First-principles data

MnOSe [#62] / r2SCAN+rVV10 / average spin moment per Mn atom including induced moments 3 Bohr magnetons
double perovskite Sr2NiIrO6 [#14] / DFT-HSE06 / calculated Eg^dir 2.00 eV